DFT results

Calculations on PrPtPb (#216) with DFT (PBEsol) yield a cell volume per atom of 26.5 Å^3/atom.